Calculated properties

When Mg1 Pd5 (No. 65) is calculated with r2SCAN, the enthalpy of formation is -0.34 eV atom⁻¹.

When ordered In2.5Ga0.5S4 (No. 82) (-2% uniaxial deformation along [110]) is calculated with PET-OMAD-S (machine-learned potential) (remark: doubtful: this method may have relaxed the cell to another structure than the given one; without LO-TO splitting), the maximum zone-center phonon frequency (no LO-TO splitting) is 326 cm⁻¹.

We ran LDA on Al4 As1 P2 Sb1 (No. 25) and found that its average electron effective mass is 0.27 mₑ.

We ran PBEsol on As1 Au1 Sr2 (No. 225) and found that its volume per atom is 26.5 A^3/atom.

When Au2 Ba1 Ga1 Mg1 (No. 119) is calculated with PET-OMat-S (machine-learned potential), the K0 is 49 GPa.

When O6 Sn1 Sr1 W1 (No. 149) is calculated with r2SCAN (remark: without LO-TO splitting), the maximum zone-center phonon frequency (no LO-TO splitting) is 782 cm⁻¹.

When half-Heusler TiPtGe (No. 216) (under uniaxial strain of +1.5% in the [110] direction, other dimensions fixed) is calculated with B1WC, the theoretical lowest direct band-gap energy E_dir is 2.621 eV.

We ran r2SCAN on In1 K1 P2 S6 (No. 44) and found that its volume per atom is 25.8 A^3/atom.

When As1 Sc2 Te1 (No. 194) is calculated with optB88-vdW, the lowest optical phonon frequency at Γ (imaginary shown as negative) is 81.55 cm⁻¹.

We ran r2SCAN on Mo4 Nb3 Ti1 (No. 123) and found that its electronic density of states near the Fermi level (within about 0.2 eV) is 0.911 states/eV per atom.

We ran HSE06 on Ag1 In1 Sn1 (No. 166) (at the lattice parameters of AgAuSn) and found that its theoretical band gap is 0.00 eV.

When Nb1 Sc1 W4 (No. 216) is calculated with HISS, the electronic density of states near the Fermi level (within about 0.2 eV) is 0.259 states/eV per atom.

We ran PBEsol on Ga1 In1 Na2 S4 (No. 82) and found that its orientationally averaged effective hole mass (harmonic average) is 0.636 mₑ, its Voigt–Reuss–Hill shear modulus is 10.52 GPa, its E_Hill is 28.44 GPa, its C11 is 67.41 GPa and its C12 is 28.52 GPa.

We ran HSE06 on B4 Hf1 Ni4 Zr1 (No. 65) and found that its lowest optical phonon frequency at Γ (imaginary shown as negative) is 147.8 cm⁻¹.

When Be1 Li1 O4 V1 (No. 82) is calculated with r2SCAN, the total (electronic + ionic) dielectric constant is 7.4.

When LiCo2Si (Fm-3m) (on the lattice of MnCo2Si) is calculated with PBEsol, the lowest optical phonon frequency at Γ (imaginary shown as negative) is 217.3 cm⁻¹.

When Al1 Nb1 Pd1 (No. 107) (at the lattice parameters of NbPdGa) is calculated with PBEsol, the ab-plane electron-phonon resistivity at room temperature is 11.39 uOhm cm, the e-ph resistivity at room temperature (I ∥ c) is 13.93 uOhm cm, the electron-phonon mass enhancement parameter λ is 0.190 and the electronic mean free path at room temperature is 15.77 nm.

When SnSi5C4Ge2 (P3m1) is calculated with GFN1-xTB (tight binding), the electronic density of states near the Fermi level (within about 0.4 eV) is 0.118 states/eV per atom.

We ran r2SCAN on Bi1 O4 Sc1 (No. 13) (remark: without LO-TO splitting) and found that its maximum zone-center phonon frequency (no LO-TO splitting) is 674 cm⁻¹.

When Cd2 Ga1 Li1 S4 (No. 121) is calculated with r2SCAN, the theoretical band gap is 2.50 eV.

We ran PBEsol on NbW3 (Immm) and found that its volume per atom is 16.1 A^3/atom.

When Al3 N1 P1 Sb1 (No. 8) is calculated with HSEsol, the theoretical band gap is 0.00 eV.

We ran r2SCAN on Cd2 Zn1 (No. 225) and found that its orientationally averaged unscreened plasma frequency is 8.730 eV and its ⟨ρλ⟩ (orientational average) is 8.993 10⁻¹⁶ Ω m².

When Ba1 Cd3 Te4 (No. 123) is calculated with MACE-MPA-0 (machine-learned potential), the lowest optical phonon frequency at Γ (imaginary shown as negative) is -73.63 cm⁻¹.